Computed values

V12Ge3Sb (Pmmm, #47) / PBEsol / volume 13.4 Å³/atom